r2SCAN on HSE06 geometries gives the Zr(Hf)–Ti(Hf) pair in m-HfO2 (charge -1, spin 1/2, about C1 symmetry, nucleus: Ti with 7 O at 2.03 to 2.32 Å, part of the defect and with the most spin) a net spin on the atom (in its Voronoi cell) of 0.879 electrons. PBEsol on HSE06 geometries gives the V(As)–Zn(Ga) pair in zinc blende GaAs (F-43m, no. 216) (charge +1, spin 1/2, about Cs symmetry, nucleus: Ga with 4 As at 2.45 to 2.47 Å, 4.04 Å from the atom with the most spin) (remark: this charge is never the stable one) a net spin on the atom (in its Voronoi cell) of 0.016 electrons. DD-PBE0 on HSE06 geometries predicts that Cu on Si's site in 3C-SiC (F-43m) (3C polytype, charge -2, spin 1/2, about C1 symmetry, nucleus: Si with 4 C at 1.83 to 1.91 Å, 3.05 Å from the atom with the most spin) has a net spin on the atom (in its Voronoi cell) of 0.009 electrons. DD-PBE0 on HSE06 geometries gives the point defect Mg(i) in diamond cubic Si (charge +1, spin 1/2, about Td symmetry, nucleus: Si with 4 Si at 2.36 Å, 4.73 Å from the atom with the most spin, mean of 4 alike) (remark: probably depends on the cell's size; sensitive to the k-mesh) a net spin on the atom (in its Voronoi cell) of 0.005 electrons.